Calculated properties

| Compound | Symmetry | Case | Method | Remark | Result |
|---|---|---|---|---|---|
| Ag<sub>7</sub>In<sub>2</sub>Sn | #8 | - | PET-OMat-S (machine-learned potential) | - | bulk modulus K 69 GPa |
| YScAlInN<sub>4</sub> | #10 | neutral missing Sc atom (VSc), 32 atoms per supercell | DD-RSH-CAM | doubtful: a hybrid seldom loses a moment, so this one has probably kept a false state from its start | calculated largest spacing between adjacent energy levels near the Fermi level 2.319 eV; calculated highest occupied to lowest unoccupied eigenvalue gap 0.000 eV; net spin magnetic moment per cell 0.000 μB; highest spin magnetic moment among all atomic sites 0.010 μB |
| Sn<sub>3</sub>GeSSe<sub>7</sub> | #156 | As dopant on a Se site (AsSe) (site 6 of 7), 1 out of 21 | r²SCAN+D3(BJ) | - | cell parameter a 3.738 Å; cell length c 24.76 Å; average bond length at the dopant site (3 nearest neighbors) 2.700 Å; volume change per atom -0.268 % |
| Co<sub>3</sub>Ni | #139 | - | EAM (force field) | - | bulk modulus K 177 GPa |
| MgCdSTe | R3m | (11-20) surface, 10.8 Å film | HSE06 | - | E<sub>surf</sub> 0.26 J/m^2 |
| CuPtF<sub>6</sub> | #148 | - | PBEsol | without LO-TO splitting | highest optical phonon frequency at Γ 557 cm⁻¹ |
| NbRu<sub>2</sub>RhAl<sub>2</sub> | #99 | (110)-oriented surface, slab thickness = 8.6 Å | PBEsol | - | E<sub>surf</sub> 2.31 J/m^2 |
| RbNaPtAs2 | Cmcm | Se substituting for As, 1 in 16 | HSE06 | - | calculated largest spacing between adjacent energy levels near the Fermi level 0.555 eV; calculated highest occupied to lowest unoccupied eigenvalue gap 0.000 eV |
| BaPb<sub>3</sub>O<sub>4</sub> | #6 | - | r²SCAN+D3(BJ) | - | reciprocal of the direction-averaged inverse hole effective mass 0.991 m_e |
| RuIrO<sub>4</sub> | #109 | - | r²SCAN+D3(BJ) | - | average DOS within approximately ±0.4 eV of the Fermi level 0.453 states/eV per atom |
| Pd<sub>2</sub>Bi | #189 | (10-10)-oriented surface, slab thickness = 20.0 Å | HSE06 | doubtful: it includes the strain energy of another functional's geometry | E<sub>surf</sub> 0.82 J/m^2 |
| Cu3Ni3Sb2 | Fmmm | - | SG4 | doubtful: the cell and its end members may not have kept one structure | E<sub>mix</sub> (ref. Ni<sub>3</sub>Sb and Cu<sub>3</sub>Sb, both Pm-3m) 10.21 meV/atom |
| ZrSnSe<sub>4</sub> | #13 | - | r²SCAN+D3(BJ) | - | volume per atom 26.4 Å³/atom |
| MgYPt2Si2 | P-3m1 | (11-20) surface, 4.2 Å film | HSE06 | doubtful: it includes the strain energy of another functional's geometry | E<sub>surf</sub> 1.42 J/m^2 |
| Mg<sub>3</sub>Pt<sub>4</sub>Zn | #69 | - | r2SCAN | - | average DOS within approximately ±0.4 eV of the Fermi level 0.208 states/eV per atom |
| TaNbV<sub>2</sub>N<sub>4</sub> | #187 | Ru dopant on a Ta site (Ru<sub>Ta</sub>), 1 out of 4 | r2SCAN | - | cell parameter a 2.872 Å; cell length c 10.71 Å; average bond length at the dopant site (6 nearest neighbors) 2.187 Å; volume change per atom -0.530 % |
| Sc<sub>2</sub>SiSe | #166 | - | PBEsol | - | volume per atom 19.8 Å³/atom |
| KBO<sub>2</sub> (potassium metaborate) | #167 | Sn dopant on a B site (SnB), 1 out of 12 | TASK | - | calculated largest spacing between adjacent energy levels near the Fermi level 3.812 eV; calculated highest occupied to lowest unoccupied eigenvalue gap 1.833 eV |
| YAlO<sub>3</sub> (yttrium orthoaluminate) | #167 | neutral missing Al atom (VAl), 40 atoms per supercell | DD-r²SCANH | - | calculated largest spacing between adjacent energy levels near the Fermi level 5.439 eV; calculated highest occupied to lowest unoccupied eigenvalue gap 1.421 eV; net spin magnetic moment per cell 3 μB; highest spin magnetic moment among all atomic sites 0.393 μB |
| KAg<sub>2</sub>VO<sub>4</sub> | #121 | - | HSE06 | - | calculated VBM–CBM gap 2.77 eV |
| V<sub>3</sub>Mn<sub>4</sub>Si | #166 | Pb dopant on a Si site (Pb<sub>Si</sub>), 1 out of 4 | r2SCAN | doubtful | average DOS within approximately ±0.4 eV of the Fermi level 0.548 states/eV per atom; spin polarization P close to the Fermi level 20.63 %; net spin magnetic moment per cell 17.96 μB; highest spin magnetic moment among all atomic sites 2.700 μB |
| Mn<sub>2</sub>Rh<sub>2</sub>CoIrSi<sub>2</sub> | #115 | - | r²SCAN+rVV10 | - | average DOS within approximately ±0.4 eV of the Fermi level 0.234 states/eV per atom; spin polarization P close to the Fermi level 90.58 %; highest spin magnetic moment among all atomic sites 3.717 μB |
| Zr<sub>2</sub>ZnN | #194 | neutral missing Zr atom (VZr), 32 atoms per supercell | rev-vdW-DF2 | - | average DOS within approximately ±0.4 eV of the Fermi level 0.547 states/eV per atom |
| PtAg<sub>2</sub>Cu<sub>3</sub> | #47 | Zn dopant on an Ag site (ZnAg), 1 out of 12 | PBEsol | - | substitutional energy -0.94 eV |